DFT results

We ran HSE06 on MnPo2O6 (#14) and found that its calculated minimum direct band gap is 3.42 eV and its calculated band-gap energy (incl. SOC) is 3.07 eV.

We ran r²SCAN on SnIn2Ag8 (#12) and found that its density of states at the Fermi energy is 0.26 per eV per atom.